PBE0-D3(BJ)//ωB97X-D3(BJ) run on the gas-phase ligand exchange YCl3 + SiH(CH3)3 → YHCl2 + SiCl(CH3)3 (remark: not checked against measurements) finished: Δ_rH(298 K) = 117.3 kJ mol⁻¹
CCSD(T)//PBE0-D3(BJ) run on gas-phase reaction NiI2 + H2 → NiHI + HI (remark: not checked against measurements; the program warned about an electronic state; a large T1 diagnostic) finished: ΔH_rxn at 298 K = 157.9 kJ mol⁻¹